transition state in the aqueous cleavage of the Si-F bond of Si(SiH3)3-F (a cluster model of silicon after a halogen's etch) by water, no further explicit waters, etchant at 1 mol/L, direct path with no adduct; at this point: Si-O forms, Si-F breaks and H transfer; B3LYP-D4/C-PCM; Si(central)–F(leaving) bond length: 2.190 Å; magnitude of the imaginary vibrational frequency: 266 cm-1; Si-O distance (forming bond): 1.839 Å; angle between the forming bond and the leaving-group bond: 69 °